Computed values

We ran HSE06 on r2SCAN+rVV10 geometries on polar orthorhombic (Pca21) ZrO2 with Ce on 6.25% of the cation sites, with the dopants filling adjacent cation planes in turn, normal to the polar phase's b axis (stress-free, Zr30Ce2O64 cell, uniform polarization reversal through the tetragonal structure) (remark: not checked against measurements) and found that its polarisation switching barrier is 32.6 meV per formula unit.

We ran LDA on wurtzite AlN with Mg on 4.17% of the cation sites and Sn on 4.17% of the cation sites (stress-free, one quasi-random Al44Mg2Sn2N48 cell, uniform polarization reversal through the layered hexagonal structure) (remark: not checked against measurements) and found that its polarisation switching barrier is 196.6 meV per formula unit, its total energy change on polarization reversal with the dopant configuration frozen is 2.4 meV per formula unit and its spontaneous polarization P_s (half the switched charge along c) is 133.8 μC/cm².